According to r2SCAN+D3(BJ), Hf2SnS2Se4 (P3m1) has a directionally averaged hole effective mass (harmonic mean) of 0.293 m₀. According to hybrid DFT (HSE06), monoclinic Cd3 Hg1 Se5 Te1 Zn2 (Cm) has a heat of formation of -0.7 eV per atom. At the r2SCAN+rVV10 level, pyrite-type MgSe2 (Pa-3) shows an energy difference ΔE with respect to the Pnnm phase of -44.11 meV per atom. According to DFT (r2SCAN), tetragonal Mg5 Se2 Te3 (I-4m2) has a minimum optical phonon frequency ω_min at the Γ point (imaginary modes negative) of 42.47 cm^-1, an average ε∞ of 4.738, a directionally averaged long-wavelength refractive index of 2.177 and a Δn (ne − no) of 0.003. According to HSE06+D3, hexagonal As1 I1 Te1 (P6₃mc) has a cell volume per atom of 32 Å³ per atom. According to BEEF-vdW, orthorhombic Hf1 N1 Sc2 (Immm) has a cell volume per atom of 18 Å³ per atom. According to DFT-PBEsol, AgZnSH (R-3m) has a heat of formation of -0.1 eV per atom. According to DFT (r2SCAN), orthorhombic Al1 La3 Tl2 Y3 Zn3 (Imm2) (remark: without LO-TO splitting) has an ω_max(Γ) of 235 cm^-1.